a mean-field microkinetic model on RPBE//rev-vdW-DF2 (worse than guessing on published processes) gives Rh(111) surface under thermal ALD of Rh with RhH(CO)4, O2 and CH3OH supplied in turn (doses: 10 Pa for 2 s then 100 Pa for 10 s then 100 Pa for 10 s, with 5 s purges) (remark: this model missed its lab check; the model has no sink for the precursor's carbon, so any that stays limits growth; unlimited, CVD-like growth from an endless supply of gas; the outcome rests on a by-product's vapour pressure, which is very unsure) a net Rh gain per ALD cycle at a substrate temperature of 400 °C of 140000 atoms/nm².